Sr-Rh-Ag compound Sr5RhAg2 [C2/c] / r2SCAN / plasma frequency: 1.97 eV / rms electron group velocity at E_F: 2.94 ×10⁵ m/s / resistivity–mean free path product (ρλ): 39.9 ×10⁻¹⁶ Ω m² / smallest principal plasma frequency: 1.66 eV / maximum plasma frequency: 2.12 eV / ρλ along the most favorable axis: 34.1 ×10⁻¹⁶ Ω m²
Cr-Ni-Zn compound CrNi9Zn2 [P4/mmm] / r2SCAN / plasma frequency: 3.42 eV / rms electron group velocity at E_F: 2.70 ×10⁵ m/s / resistivity–mean free path product (ρλ): 14.5 ×10⁻¹⁶ Ω m² / smallest principal plasma frequency: 2.57 eV / maximum plasma frequency: 3.77 eV / ρλ along the most favorable axis: 11.9 ×10⁻¹⁶ Ω m²
Ba-Zn compound Ba3Zn5 [P63/mmc] / r2SCAN / mean atomic volume: 27.6 Å³ per atom
scandium nickel ruthenium carbide ScNi2RuC [P4/mmm] / r2SCAN / EFG V_zz (Sc): 2.62 ×10²¹ V/m² / Sc-site field-gradient asymmetry parameter: 0.00 / absolute value of the nuclear quadrupole coupling constant of scandium: 13.9 MHz / highest Sc NQR frequency: 2.98 MHz / EFG V_zz (Ni): -1.89 ×10²¹ V/m² / Ni-site field-gradient asymmetry parameter: 0.06
Sr-Hg-Pb compound SrHgPb [P63mc] / r2SCAN (remark: metallic, and in good metals electrons carry most of the heat) / Pugh ratio (K/G): 1.69 / longitudinal sound velocity: 2.76 km s⁻¹ / transverse acoustic velocity: 1.59 km s⁻¹ / mean sound speed: 1.76 km s⁻¹ / T_D: 168 K / glass limit of κ_lat: 0.34 W/m-K
Pd-Au-In compound Pd12Au6In [R-3] / r2SCAN / average Pd Bader charge: -0.02 e / average Au Bader charge: -0.11 e / average In Bader charge: 0.89 e
copper zirconium silicide Cu2ZrSi [Cmcm] / r2SCAN / mean atomic volume: 14.5 Å³ per atom
hafnium nickel germanide Hf2Ni6Ge [P-3m1] / r2SCAN / absolute value of the nuclear quadrupole coupling constant of nickel: 10.4 MHz / highest Ni NQR frequency: 5.33 MHz / EFG V_zz (Ge): -6.85 ×10²¹ V/m² / Ge-site field-gradient asymmetry parameter: 0.00 / absolute value of the nuclear quadrupole coupling constant of germanium: 32.5 MHz / highest Ge NQR frequency: 5.41 MHz
C6H12O4S [P21] / r2SCAN+rVV10 / shortest H–O distance: 0.98 angstrom / shortest C–H distance: 1.09 angstrom / shortest C–S distance: 1.81 angstrom
KAcHfO4 [I4mm] / r2SCAN / r2SCAN gap without SOC: 4.25 eV
Sr-In-Sn compound Sr3In2Sn2 [C2/m] / r2SCAN / average interband ε₂ between 800 and 2500 nm: 13
gold chromium fluoride AuCrF6 [R-3] / r2SCAN+U / m_h* (ab plane): 5.3 m₀ / c-axis hole mass m_h,c: 4.6 m₀
rubidium plutonium oxide RbPu4O12 [P-1] / r2SCAN+U / EFG V_zz (Rb): 2.78 ×10²¹ V/m² / Rb-site field-gradient asymmetry parameter: 0.78 / absolute value of the nuclear quadrupole coupling constant of rubidium: 8.98 MHz / highest Rb NQR frequency: 4.92 MHz
Y4Ge5Si2 [P2/m] / r2SCAN / interband contribution to ε_2 at 3 eV: 15 / interband contribution to ε_2 at 5 eV: 8.7
C26H34Ag2N10O6 [P-1] / r2SCAN+rVV10 / average Ag Bader charge: 0.64 e / average C Bader charge: 0.50 e / average O Bader charge: -1.23 e / average N Bader charge: -1.31 e / average H Bader charge: 0.18 e
C15 ZrCo2 / r2SCAN / avg. Bader vol. (Zr): 13.7 Å3 / avg. Bader vol. (Co): 14.1 Å3
nickel disilicide [Cmce] / r2SCAN / shortest Ni–Si distance: 2.32 angstrom
francium uranium selenide Fr5USe5 [C2/m] / r2SCAN+rVV10 / total magnetic moment per atom: 0.00 μ_B/atom
sodium thallium indium chloride NaTl2InCl6 [I4/m] / r2SCAN+rVV10 / average Na Bader charge: 0.88 e / average Tl Bader charge: 0.79 e / average In Bader charge: 1.77 e / average Cl Bader charge: -0.71 e
Zn-In compound Zn5In [Cmmm] / r2SCAN / absorption cross section per unit volume of a small sphere in water from 400 to 700 nm: 6.0 μm²/μm³ / absorption cross section per unit volume of a small sphere in water from 700 to 1350 nm: 0.25 μm²/μm³
Y-Cu-Ga compound YCuGa [Pnma] / r2SCAN / bare Drude plasma energy: 3.74 eV / lowest principal unscreened plasma frequency: 3.41 eV / lowest-energy plasmon: 13.67 eV / −Re(ε)/Im(ε) at a wavelength of 633 nm: 0.47 / solar absorptance α_s (opaque): 43 % / light transmittance τ_v of a 10 nm layer: 38 %
Y4SiTeSe2 [P2/m] / r2SCAN+rVV10 / average interband ε₂ between 800 and 2500 nm: 6.6
diarsenic pentaselenide [Fdd2] / r2SCAN+rVV10 / average electron effective mass: 1.00 m₀
La-Au-Ga compound La2AuGa2 [C2/m] / r2SCAN / spectral width of the hyperbolic regime: 0.00 eV / average interband ε₂ between 800 and 2500 nm: 34
FeGa2Se2S2 [C2] / r2SCAN / average electron effective mass: 2.80 m₀
Y2CBr2 [R-3m] / r2SCAN+rVV10 / pressure coefficient of the band gap dE_g/dP: -23.6 meV/GPa / theoretical volumetric deformation potential of the energy gap: 0.80 eV / theoretical hydrostatic deformation potential of the lowest direct gap (dE/d ln V): 0.86 eV / modulus of hydrostatic compression: 33.7 GPa
nickel germanide Ni5Ge2 [C2/c] / r2SCAN / average Ni Bader charge: -0.06 e / average Ge Bader charge: 0.16 e
C15H14BrN2O3V [Pc] / r2SCAN+rVV10 / avg. Bader vol. (N): 11.9 Å3 / avg. Bader vol. (H): 6.1 Å3 / avg. Bader vol. (V): 7.7 Å3 / avg. Bader vol. (C): 10.3 Å3 / avg. Bader vol. (O): 16.9 Å3 / avg. Bader vol. (Br): 35.7 Å3
chromium vanadium oxide CrV2O6 [Pc] / r2SCAN+U / effective mass of electrons along the crystallographic b axis: 2.7 m₀ / effective mass of electrons at an angle of 9° to the crystallographic a axis: 3.0 m₀ / electron effective mass at 9° from the normal to the ab plane: 6.5 m₀
erbium trihydroxide [P63/m] / r2SCAN (remark: 4f levels left out) / energy above the hull (EAH): 0.0 meV per atom / ρ: 6.24 g cm⁻³; vs experimental value: density 6.15 g/cm³ (single crystal, X-ray)
rubidium lanthanum scandium selenide Rb2LaScSe4 [P2/m] / r2SCAN+rVV10 / mean atomic volume: 30.5 Å³ per atom
Zr2MnCoIr2Al2 [P-4m2] / r2SCAN / plasma frequency: 2.43 eV / rms electron group velocity at E_F: 3.72 ×10⁵ m/s / resistivity–mean free path product (ρλ): 35.1 ×10⁻¹⁶ Ω m² / smallest principal plasma frequency: 2.39 eV / maximum plasma frequency: 2.44 eV / ρλ along the most favorable axis: 35.1 ×10⁻¹⁶ Ω m²